Calculated properties

α-cristobalite SiO2(101) surface with a single-silanol density of 4.9 nm⁻², reaction O-Fe(C5H5)* + H2O → O-Fe(OH)* + CpH (co-reactant's ligand exchange; following O-H* + FeCp2 → O-Fe(C5H5)* + CpH; the grafted Fe is bonded to one O and one OH of the surface), 1.63 nm² surface cell; ωB97M-V//r²SCAN+rVV10 (remark: r2SCAN+rVV10 missed its lab check on barriers); forward barrier from an intermediate state 0.84 eV; saddle-point energy relative to the separated reactants -0.03 eV; reverse barrier from an intermediate 0.83 eV; energetic span of the reaction path, desorption included (largest rise from any state to a later one) 1.42 eV
(111) surface of silicon with every outermost atom terminated by a single fluorine atom, etch step (*Si)2SiF2 + Br2(g) → (*Si)SiBrF2 + *SiBr (Br2 breaking the Si-Si back bond; once the site has reacted with 1 F2), 1.15 nm² surface cell; rev-vdW-DF2//r²SCAN+rVV10 (remark: r2SCAN+rVV10 missed its lab check on barriers; a lower path may exist; an adsorbed atom starts beneath the surface); ΔE‡ relative to the adsorbed reactants 0.57 eV; relative TS energy (separated reactants = 0) 0.36 eV; overall energy barrier (largest rise from any state to a later one) 0.57 eV